compound  symmetry  case  method  remark  result
PtO2  P63mc, hexagonal  +1% (0001) biaxial strain  rev-vdW-DF2  -  strain energy 2.924 meV/atom; average in-plane stress (σxx + σyy)/2 (tensile > 0) 4.055 GPa
LiAuH2  R-3m, rhombohedral  -3% strain along the [11-20] axis, no transverse cell relaxation  vdW-DF2  -  strain energy 2.027 meV/atom; tension-positive uniaxial stress -1.466 GPa
hexagonal close-packed Ru  -  +3% strain along the [0001] axis, no transverse cell relaxation  DFT-PBEsol  doubtful  strain energy 23.93 meV/atom
InAlSTe  Pm, monoclinic  +1% (001) biaxial strain  DFT-PBEsol  -  strain energy 0.697 meV/atom; average in-plane stress (σxx + σyy)/2 (tensile > 0) 0.435 GPa
rhombohedral BaBiO3  R-3  +0.75% biaxial strain in the (11-20) plane  DFT (LDA)  doubtful: the cells may differ in a second way, such as a distortion that only some of them made, so their differences needn't come from the stated change  strain energy -3.441 meV/atom
ScIn2N3  P3m1, trigonal  +1% (0001) biaxial strain  DFT-r2SCAN  -  strain energy 2.439 meV/atom; average in-plane stress (σxx + σyy)/2 (tensile > 0) 2.751 GPa
hexagonal WSi2  P6222, hexagonal  +2% (10-10) biaxial strain  DFT-r2SCAN  -  strain energy 17.45 meV/atom; average in-plane stress (σxx + σyy)/2 (tensile > 0) 10.12 GPa
MgYAu2Cd2  P-3m1, trigonal  +1.5% (0001) biaxial strain  PET-MAD-S 1.6 (machine-learned potential)  -  strain energy 5.262 meV/atom; average in-plane stress (σxx + σyy)/2 (tensile > 0) 2.585 GPa
B4 ZnO  -  strained +1.5% in shear between [1-100] and [11-20]  DFT-r2SCAN  -  strain energy 0.336 meV/atom; shear stress τ 0.609 GPa
Al2NP  Pmn21, orthorhombic  +3% (001) biaxial strain  rMS-RPBEl  -  strain energy 22.38 meV/atom; average in-plane stress (σxx + σyy)/2 (tensile > 0) 7.736 GPa
SiC  Imm2, orthorhombic  +0.8% (100) biaxial strain  DFT-r2SCAN  -  strain energy 2.361 meV/atom; average in-plane stress (σxx + σyy)/2 (tensile > 0) 4.330 GPa
Ti3Pd5  P4/mmm  +0.8% biaxial strain in the (110) plane  HSE12s  -  strain energy 1.893 meV/atom; average in-plane stress (σxx + σyy)/2 (tensile > 0) 2.418 GPa
ZrSn2S3Se3  P3m1, trigonal  ε_[11-20] = +1.5%, uniaxial  DFT (LDA)  -  strain energy 1.700 meV/atom; tension-positive uniaxial stress 1.599 GPa
Cd3Zn2Se2Te3  Imm2, orthorhombic  +1% (010) biaxial strain  DFT (LDA)  -  strain energy 1.562 meV/atom; average in-plane stress (σxx + σyy)/2 (tensile > 0) 0.867 GPa
ScGaAlN3  P3m1  -1% uniaxial strain along [1-100]  PET-OMat-S (machine-learned potential)  -  strain energy 1.009 meV/atom; tension-positive uniaxial stress -3.408 GPa
AlBN2  R3m, rhombohedral  ε_[0001] = -0.75%, uniaxial  DFT-r2SCAN  -  strain energy 1.064 meV/atom; tension-positive uniaxial stress -5.243 GPa
monoclinic Cu2GeS3  Cc, monoclinic  ε_[001] = +0.8%, uniaxial  DFT-PBEsol  -  strain energy 0.335 meV/atom; tension-positive uniaxial stress 0.752 GPa
SrAl4O7  C2/c  +1% uniaxial strain along [010]  rigid-ion Morse (force field)  -  strain energy 0.545 meV/atom; tension-positive uniaxial stress 1.393 GPa
Y2BiO2  I4/mmm  +1.5% uniaxial strain along [100]  PET-OMat-S (machine-learned potential)  -  strain energy 1.439 meV/atom; tension-positive uniaxial stress 1.489 GPa
BaSrO4  Cmmm  +1% biaxial strain in the (100) plane, other dimensions held  DFT-PBEsol  -  strain energy 1.334 meV/atom; average in-plane stress (σxx + σyy)/2 (tensile > 0) 1.809 GPa
NiWO4  P2/c  +1.5% biaxial strain in the (010) plane  MACE-MPA-0 (machine-learned potential)  not the ground state  strain energy 3.979 meV/atom; average in-plane stress (σxx + σyy)/2 (tensile > 0) 3.689 GPa
Ga2NP  R3m  -1% uniaxial strain along [1-100]  PET-MAD-S 1.6 (machine-learned potential)  -  strain energy 0.737 meV/atom; tension-positive uniaxial stress -1.583 GPa
LaIrH6  R-3m, rhombohedral  +2.4% equibiaxial strain in (11-20), other strain components zero  MACE-MPA-0 (machine-learned potential)  -  strain energy 5.428 meV/atom; average in-plane stress (σxx + σyy)/2 (tensile > 0) 3.657 GPa
hcp Au  P63/mmc  +1% uniaxial strain along [11-20]  OFR2  doubtful: the k-mesh, or the interpolation on it, may be too coarse  strain energy 0.736 meV/atom; tension-positive uniaxial stress 1.319 GPa
SrBiAsO6  P312  -1.2% biaxial strain in the (0001) plane  DFT-r2SCAN  -  strain energy 3.735 meV/atom; average in-plane stress (σxx + σyy)/2 (tensile > 0) -3.536 GPa
Ti2ZrVGe2  P-4m2, tetragonal  -1.5% equibiaxial strain in (001), other strain components zero  PET-OMat-S (machine-learned potential)  -  strain energy 6.617 meV/atom; average in-plane stress (σxx + σyy)/2 (tensile > 0) -4.266 GPa
InGaPAs  P3m1, trigonal  +1.6% (10-10) biaxial strain  PET-OMAD-S (machine-learned potential)  -  strain energy 4.631 meV/atom; average in-plane stress (σxx + σyy)/2 (tensile > 0) 1.904 GPa
Ga3P2As  P3m1, trigonal  -2.25% equibiaxial strain in (0001), other strain components zero  PET-OMAD-S (machine-learned potential)  -  strain energy 12.84 meV/atom; average in-plane stress (σxx + σyy)/2 (tensile > 0) -4.604 GPa
Sr2TaNO3  Cmcm  -2.4% biaxial strain in the (010) plane  DFT-PBEsol  doubtful: two programs disagree under PBEsol  strain energy 14.35 meV/atom
ferroelectric orthorhombic HfO2  -  +2% equibiaxial strain in (100), other strain components zero  DFT-PBEsol  -  strain energy 14.34 meV/atom; average in-plane stress (σxx + σyy)/2 (tensile > 0) 10.14 GPa
SiSn  R-3m  +1% uniaxial strain along [0001]  MACE-MPA-0 (machine-learned potential)  -  strain energy 0.696 meV/atom; tension-positive uniaxial stress 0.824 GPa
In4NP3  R3m, rhombohedral  +3% (0001) biaxial strain  PET-OMAD-S (machine-learned potential)  -  strain energy 17.11 meV/atom; average in-plane stress (σxx + σyy)/2 (tensile > 0) 3.861 GPa